First-principles data

MeCHO adsorbed on Si(100)-(2×1), with one Cl on each dimer atom, undissociated, 0.85 molecules/nm² by rev-vdW-DF2//r²SCAN+rVV10 (remark: not checked against measurements; at best metastable, as a reacted form is lower in r2SCAN+rVV10) → adsorbate binding energy Eb (more negative = stronger binding) -0.19 eV
N2H4 adsorbed on N-terminated ε-TaN(10-11) by r²SCAN+rVV10//rev-vdW-DF2 (remark: the same calculation in rev-vdW-DF2 missed its lab check) → adsorption energy ΔE_ads (exothermic negative) -2.23 eV, E_form using NH3 gas and H2 gas as references -0.18 eV